Task: estimate the hybrid DFT (HSE06) result for substitutional Pt on the Zr site in monoclinic zirconium(IV) oxide (charge -3, spin 1/2, about C1 symmetry, nucleus: O with 2 Zr at 1.98 to 2.09 Å and 1 Pt at 2.02 Å, 2.02 Å from the atom with the most spin) (remark: this charge is never the stable one).
Answer: principal component of A(¹⁷O) with the smallest absolute value -19.6 MHz, oxygen-17 hyperfine interaction tensor eigenvalue with the middle absolute value -20.2 MHz, oxygen-17 hyperfine interaction tensor eigenvalue farthest from zero -27.3 MHz and core spin-polarisation contribution to A_iso(¹⁷O) 1.07 MHz

Task: estimate the hybrid DFT (HSE06) result for substitutional Sr on the Hf site paired with substitutional Sr on the Hf site in ferroelectric orthorhombic hafnium(IV) oxide (charge 0, spin 1, about C1 symmetry, nucleus: O with 2 Hf at 2.02 to 2.07 Å, 1 O at 2.23 Å and 1 Sr at 2.57 Å, 3.14 Å from the atom with the most spin) (remark: the electron may be partly the host's own).
Answer: principal component of A(¹⁷O) with the smallest absolute value 14.6 MHz, oxygen-17 hyperfine interaction tensor eigenvalue with the middle absolute value 15.2 MHz, oxygen-17 hyperfine interaction tensor eigenvalue farthest from zero -107 MHz and core spin-polarisation contribution to A_iso(¹⁷O) 34.9 MHz

Q: What does hybrid DFT (HSE06) give for substitutional Ga on the Hf site paired with substitutional Al on the Zr site in ordered Hf0.5Zr0.5O2 [Pc, monoclinic] (polar orthorhombic phase, Hf and Zr in alternate (001) planes, charge -1, spin 1/2, about C1 symmetry, nucleus: O with 1 Zr at 2.02 Å and 2 Hf at 2.02 to 2.11 Å, 2.82 Å from the atom with the most spin) (remark: this charge is never the stable one)?
A: The principal component of A(¹⁷O) with the smallest absolute value is -0.40 MHz, the oxygen-17 hyperfine interaction tensor eigenvalue with the middle absolute value is -0.51 MHz, the oxygen-17 hyperfine interaction tensor eigenvalue farthest from zero is -9.40 MHz and the core spin-polarisation contribution to A_iso(¹⁷O) is 2.20 MHz.

Q: What does hybrid DFT (HSE06) give for N on O's site next to N on O's site in MgO [Fm-3m] (charge +2, spin 1, about D2h symmetry, nucleus: O with 6 Mg at 2.09 to 2.17 Å, 2.72 Å from the atom with the most spin, mean of 4 alike)?
A: The principal component of A(¹⁷O) with the smallest absolute value is -1.17 MHz, the oxygen-17 hyperfine interaction tensor eigenvalue with the middle absolute value is 2.85 MHz, the oxygen-17 hyperfine interaction tensor eigenvalue farthest from zero is 3.29 MHz and the core spin-polarisation contribution to A_iso(¹⁷O) is 0.98 MHz.

Task: estimate the hybrid DFT (HSE06) result for substitutional Ca on the Ga site paired with substitutional Al on the Ga site in β-gallium sesquioxide (charge 0, spin 1/2, on the Ga site with 6 O at a mean 2.00 Å and the Ga site with 6 O at a mean 2.00 Å, about C1 symmetry, nucleus: O with 2 Ga at 1.87 to 1.88 Å and 1 Al at 1.90 Å, 2.6 Å from the atom with the most spin).
Answer: principal component of A(¹⁷O) with the smallest absolute value -2.45 MHz, oxygen-17 hyperfine interaction tensor eigenvalue with the middle absolute value -2.79 MHz, oxygen-17 hyperfine interaction tensor eigenvalue farthest from zero -41.7 MHz and core spin-polarisation contribution to A_iso(¹⁷O) 10.8 MHz

Task: estimate the hybrid DFT (HSE06) result for substitutional Ta on the Al site in alpha-aluminum(III) oxide (charge 0, spin 1, about C3 symmetry, nucleus: O with 3 Al at 1.84 to 2.01 Å and 1 Ta at 2.11 Å, 2.11 Å from the atom with the most spin, mean of 3 alike).
Answer: principal component of A(¹⁷O) with the smallest absolute value -0.44 MHz, oxygen-17 hyperfine interaction tensor eigenvalue with the middle absolute value 1.88 MHz, oxygen-17 hyperfine interaction tensor eigenvalue farthest from zero -3.69 MHz and core spin-polarisation contribution to A_iso(¹⁷O) 0.77 MHz

Task: estimate the hybrid DFT (HSE06) result for Os on Ti's site in tetragonal SrTiO3 [I4/mcm] (charge +1, spin 3/2, about C1 symmetry, nucleus: O with 1 Os at 1.93 Å, 1 Ti at 2.06 Å and 2 Sr at 2.73 to 2.75 Å, 1.93 Å from the atom with the most spin) (remark: some of the distortion may be the host's own).
Answer: principal component of A(¹⁷O) with the smallest absolute value 5.98 MHz, oxygen-17 hyperfine interaction tensor eigenvalue with the middle absolute value -7.45 MHz, oxygen-17 hyperfine interaction tensor eigenvalue farthest from zero -8.38 MHz and core spin-polarisation contribution to A_iso(¹⁷O) 6.68 MHz

Q: What does hybrid DFT (HSE06) give for interstitial Cu paired with substitutional Ga on the Si site in alpha-quartz silicon(IV) oxide [P3_221, trigonal] (charge +1, spin 1/2, about C1 symmetry, nucleus: O with 2 Si at 1.68 Å and 1 Cu at 1.93 Å, 1.93 Å from the atom with the most spin)?
A: The principal component of A(¹⁷O) with the smallest absolute value is -18.0 MHz, the oxygen-17 hyperfine interaction tensor eigenvalue with the middle absolute value is -18.2 MHz, the oxygen-17 hyperfine interaction tensor eigenvalue farthest from zero is -38.7 MHz and the core spin-polarisation contribution to A_iso(¹⁷O) is 4.44 MHz.

Q: What does hybrid DFT (HSE06) give for substitutional Pd on the Zn site in wurtzite zinc monoxide (charge +2, spin 1, about C3v symmetry, nucleus: O with 1 Pd at 2.00 Å and 3 Zn at 2.01 to 2.06 Å, 2.0 Å from the atom with the most spin, mean of 3 alike)?
A: The principal component of A(¹⁷O) with the smallest absolute value is 1.71 MHz, the oxygen-17 hyperfine interaction tensor eigenvalue with the middle absolute value is -18.3 MHz, the oxygen-17 hyperfine interaction tensor eigenvalue farthest from zero is -59.3 MHz and the core spin-polarisation contribution to A_iso(¹⁷O) is 22.9 MHz.

Q: What does hybrid DFT (HSE06) give for substitutional La on the Hf site in tetragonal hafnium(IV) silicate (HfSiO4) [I4_1/amd, tetragonal] (charge 0, spin 1/2, about C1 symmetry, nucleus: O with 1 Si at 1.66 Å and 2 Hf at 2.18 to 2.29 Å, 2.25 Å from the atom with the most spin) (remark: the defect's images may have set the spin's place)?
A: The principal component of A(¹⁷O) with the smallest absolute value is 1.56 MHz, the oxygen-17 hyperfine interaction tensor eigenvalue with the middle absolute value is 2.94 MHz, the oxygen-17 hyperfine interaction tensor eigenvalue farthest from zero is -165 MHz and the core spin-polarisation contribution to A_iso(¹⁷O) is 47.1 MHz.

Task: estimate the hybrid DFT (HSE06) result for La on Zr's site next to interstitial H in ZrSiO4 [I41/amd] (charge +2, spin 1, about C1 symmetry, nucleus: O with 1 Si at 1.64 Å and 1 Zr at 2.09 Å, 6.8 Å from the atom with the most spin) (remark: the defect's images may have set the spin's place).
Answer: principal component of A(¹⁷O) with the smallest absolute value 9.10 MHz, oxygen-17 hyperfine interaction tensor eigenvalue with the middle absolute value 9.62 MHz, oxygen-17 hyperfine interaction tensor eigenvalue farthest from zero -118 MHz and core spin-polarisation contribution to A_iso(¹⁷O) 35.8 MHz

Q: What does hybrid DFT (HSE06) give for substitutional Sc on the La site in A-lanthanum sesquioxide (charge +1, spin 1/2, about Cs symmetry, nucleus: O with 1 Sc at 2.01 Å and 3 La at 2.45 to 2.62 Å, 3.01 Å from the atom with the most spin, mean of 2 alike)?
A: The principal component of A(¹⁷O) with the smallest absolute value is 1.71 MHz, the oxygen-17 hyperfine interaction tensor eigenvalue with the middle absolute value is 1.90 MHz, the oxygen-17 hyperfine interaction tensor eigenvalue farthest from zero is -20.8 MHz and the core spin-polarisation contribution to A_iso(¹⁷O) is 6.43 MHz.